Computed values

At the MS0 level, orthorhombic KTe in Pbam, #55 (on the lattice of RbTe) shows a calculated bandgap of 1.22 eV.